an O dangling bond (backed by three Hf) with Cl in place of the O near the interface of amorphous HfO2 on monolayer WS2, 1.9 Å into the amorphous HfO2 from interface 1 by HSE06+D3(BJ) (remark: one site in one model; not checked against measurements) → passivation reaction energy (negative if exothermic) exchanging atoms with Cl2 molecules and O2 molecules (Fermi level at mid-gap of monolayer WS2) -0.31 eV